According to transition-state theory on r2SCAN+rVV10, the reaction O-H* + HfCp(OMe)3 → O-Hf(C5H5)(OMe)2* + MeOH (HfCp(OMe)3 = (cyclopentadienyl)trimethoxohafnium) at a full inhibitor layer of aniline (bound by aniline + OH* → C6H6N* + H2O; 4.2 per nm²) on amorphous HfO₂ surface with an OH density of 6.7 nm⁻² (at a gas pressure of 10 Pa, in a 1.19 nm² simulation cell) (remark: not checked against measurements; a surface atom is drawn up, over an unknown barrier; an unconfirmed saddle; one patch of a glass that a learned potential made; with estimated vibrations) has a log10(ν / s⁻¹) of the reaction out of the adsorbed state at 250 °C of 7.3 and a log10 of the surface reaction rate constant relative to the adsorbed state, k in s⁻¹, T = 250 °C of -14.1.
According to transition-state theory on HSE06-D3(BJ)//r2SCAN+rVV10, H2 adsorbed on a full inhibitor layer of ethanol (bound by EtOH + OH* → C2H5O* + H2O; 4.7 per nm²) on amorphous Ta₂O₅ surface with an OH density of 4.7 nm⁻² (simulation cell cross-section 1.27 nm²) (remark: r2SCAN+rVV10 missed its lab check on layers' densities and losses; one patch of a glass that a learned potential made; the slab has a lower form) has an activation energy for molecular desorption from the Arrhenius equation at 250 °C of 0.01 eV, a base-10 logarithm of the rate constant for desorption of the intact molecule in s⁻¹ at 150 °C of 12.6, a base-10 logarithm of the rate constant for desorption of the intact molecule in s⁻¹ at 250 °C of 12.6, a base-10 logarithm of the rate constant for desorption of the intact molecule in s⁻¹ at 350 °C of 12.6 and a base-10 logarithm of the rate constant for desorption of the intact molecule in s⁻¹ at 450 °C of 12.6.
At the transition-state theory on optB88-vdW//r2SCAN+rVV10 (no better than guessing on published processes) level, the initial uptake of dimethylbis(methylcyclopentadienyl)hafnium with no inhibitor on clean Cu(111) compared with amorphous TiO₂ with an OH density of 4.1 nm⁻² (precursor supplied at 10 Pa) (remark: r2SCAN+rVV10 missed its lab check on sticking probabilities; first steps on ideal surfaces, not a film's selectivity; one patch of a glass that a learned potential made; the limits are for a further step that takes 1 s or no time; this approach missed its lab check on selectivity; uptake on Cu(111) may be too high) shows a lower bound on log10(r_uptake on Cu(111) / r_uptake on TiO₂) at 150 °C of -9.1, a lower bound on log10(r_uptake on Cu(111) / r_uptake on TiO₂) at 250 °C of -8.2, a lower bound on log10(r_uptake on Cu(111) / r_uptake on TiO₂) at 350 °C of -7.5, a log10(uptake rate on Cu(111) / uptake rate on TiO₂) at 150 °C, upper limit of -5.6, a log10(uptake rate on Cu(111) / uptake rate on TiO₂) at 250 °C, upper limit of -5.7 and a log10(uptake rate on Cu(111) / uptake rate on TiO₂) at 350 °C, upper limit of -5.8.
At the transition-state theory on optB88-vdW//r2SCAN+rVV10 level, the reaction Si(NCO)4 → Si(NCO)3* + NCO* at a full inhibitor layer of (dimethylamino)trimethylsilane (bound by SiMe3(NMe2) → SiC5H14N* + ½ H2; 1.9 per nm²), less one molecule per cell, on bare (0001) face of ruthenium (at a gas pressure of 10 Pa, in a 1.57 nm² simulation cell) (remark: not checked against measurements; an unconfirmed saddle; the product can fall back, so it assumes a further step that takes 1 s; with estimated vibrations) shows a log10(r_net / s⁻¹) per site at 150 °C, competing reactions neglected of -11.4, a log10(r_net / s⁻¹) per site at 250 °C, competing reactions neglected of -8.9 and a log10(r_net / s⁻¹) per site at 350 °C, competing reactions neglected of -7.2.